Simulation summary

formula	symmetry	system	method	result
LaRhGa3	I4mm	(100) slab, 4.3 Å film	r2SCAN	mean distance to the nearest neighbour 2.586 Å; distance between the film's outermost nuclei 2.632 Å; shortest distance between two atoms 2.472 Å
CaO2	Immm	(001) slab, 9.1 Å film	HSE06	mean distance to the nearest neighbour 1.762 Å; distance between the film's outermost nuclei 6.891 Å; shortest distance between two atoms 1.465 Å
YClBr2	C2/m	sheet, 5 layers	r2SCAN+D3(BJ)	mean distance to the nearest neighbour 2.719 Å; height between the outermost atoms 28.35 Å; mean spacing of the layers 6.290 Å
CaSb	P6_3/mmc	(10-10) slab, 16.4 Å film	r2SCAN	mean distance to the nearest neighbour 3.057 Å; distance between the film's outermost nuclei 14.37 Å; shortest distance between two atoms 2.872 Å